DFT results

We ran WC on the (010) face of Mn1 Mo1 [Cmmm, #65] (16.9 Å film) (remark: doubtful) and found that its calculated band gap is 0.00 eV.
We ran DFT (LDA) on a sheet of TaReS4 [Pm] (2 layers) and found that its calculated band gap is 0.81 eV.
We ran DFT (PBEsol) on Al1 O4 P1 [I-4, #82] and found that its calculated band gap is 5.74 eV. In the lab, Al1 O4 P1 (phase not stated) shows an optical gap of 8.1 eV.
When the (11-20) face of CuPt-ordered In2PAs (6.3 Å film) is calculated with HSE06@PBE, the calculated band gap is 1.00 eV.
We ran DFT (PBE) on a slab cut parallel to the (0001) plane of N4 Si3 (about 7 Å thick, with Sb for the outermost N) and found that its calculated band gap is 1.58 eV.
We ran HSE06@PBE on the (010) surface of HfZrSe4 [P21/m] (4.0 Å film) and found that its calculated band gap is 2.69 eV.
When HfZrSiGeO8 [I-4m2] is calculated with HSE06@PBE, the calculated band gap is 6.65 eV.
When the (110) face of chalcopyrite CuInSe2 (8.3 Å film) is calculated with PBE+D3, the calculated band gap is 0.62 eV. As measured, bulk CuInSe2 (chalcopyrite, I-42d) has a band gap of 1.0 eV (direct).
We ran HSE06@PBE on the (100) face of Hf1 O4 Si1 [P4/nbm, #125] (10.1 Å film) and found that its calculated band gap is 5.95 eV. In experiments on bulk Hf1 O4 Si1 (amorphous), the band gap is 6.0 eV.
When Hf1 S4 Ti1 [P2/m, #10] is calculated with PBE+D3(BJ) (remark: doubtful: the gap is so narrow that the bands may be crossed or inverted), the calculated band gap is 0.10 eV.
When HfTiO4 [P21/m] is calculated with PBEsol+U, the calculated band gap is 3.83 eV. When HfTiO4 (orthorhombic, Pbcn) is measured, the optical gap is 3.42 eV (film, as deposited, indirect allowed transition, XPS Hf:Ti 0.48:0.52, optical absorption).
We ran DFT (LDA) on a freestanding sheet of Hf3 S3 Se1 Te2 [P31m, #157] (1 layer) (remark: doubtful: the gap is so narrow that the bands may be crossed or inverted) and found that its calculated band gap is 0.10 eV.
When a freestanding sheet of Pt3 S2 Se4 [C2/m, #12] (2 layers) is calculated with PBE0, the calculated band gap is 1.54 eV.
We ran hybrid DFT (HSE06) on GeBiSbTe4 [R3m] and found that its calculated band gap is 0.51 eV. Experimentally, GeBiSbTe4 (trigonal, R-3m) has a band gap of 0.2 eV.
When Pb2 S3 Se1 Sn2 [Fmm2, #42] is calculated with hybrid DFT (HSE06), the calculated band gap is 0.00 eV.
We ran PBEsol0 on BaPbTi2O6 [P4/mmm] and found that its calculated band gap is 3.82 eV.